Calculated properties

PBEsol predicts that Li4CaP2 (space group R-3m) has a Debye temperature derived from elastic moduli of 596.7 K.